optB86b-vdW run on Ag1 Au5 (#123), neutral carbon interstitial, 24-atom cell finished: density of states within about 0.4 eV of the Fermi level = 0.322 states/eV per atom
GGA-PBEsol run on Te4 Zr5 (#87) finished: density of states within about 0.4 eV of the Fermi level = 0.647 states/eV per atom
r2SCAN+D3(BJ)-ATM run on Bi3 P1 S4 Y4 (#121) (remark: doubtful) finished: density of states within about 0.4 eV of the Fermi level = 0.057 states/eV per atom
HSE run on ZrIrGa2 (Cmcm) finished: density of states within about 0.4 eV of the Fermi level = 0.362 states/eV per atom
GGA-PBEsol run on Ag2 Ga1 Sn1 Sr1 (#107), substitutional indium impurity at the silver site, 1 in 10 finished: density of states within about 0.4 eV of the Fermi level = 0.399 states/eV per atom
OFR2 run on Ta2Ir5RuSi4 (I4/mmm) (remark: doubtful: the average over energy may be far from the value at the Fermi level itself, and can even change the other way) finished: density of states within about 0.4 eV of the Fermi level = 0.478 states/eV per atom
rMS-RPBEl run on N1 Nb3 Si1 (#63) (remark: doubtful: the average over energy may be far from the value at the Fermi level itself, and can even change the other way) finished: density of states within about 0.4 eV of the Fermi level = 0.445 states/eV per atom
DFT-LDA run on GeSiC3 (Cm), neutral C vacancy (site 3 of 6), 30-atom cell finished: density of states within about 0.4 eV of the Fermi level = 0.139 states/eV per atom
r²SCAN run on Ag1 Al1 Zr1 (#194) finished: density of states within about 0.4 eV of the Fermi level = 0.719 states/eV per atom
GGA-PBEsol run on ZnHgAs4 (F222) finished: density of states within about 0.4 eV of the Fermi level = 0.141 states/eV per atom
r2SCAN+SOC run on Si3 W5 (#15), substitutional rhenium impurity at the tungsten site (6-fold site), 1 in 20 finished: density of states within about 0.4 eV of the Fermi level = 0.572 states/eV per atom
GGA-PBEsol run on As2 P1 Pd8 (#2), neutral palladium vacancy (11-fold site), 33-atom cell finished: density of states within about 0.4 eV of the Fermi level = 0.364 states/eV per atom